First-principles data

crystal & space group & method & remark & excess enthalpy over a mechanical mixture of F$\bar{4}$3m AlAs and F$\bar{4}$3m AlSb [meV per atom] \\
\hline
Al$_{2}$AsSb & P$\bar{4}$m2 & HSE06 & doubtful: it includes the strain energy of another functional's geometry & 36.74 \\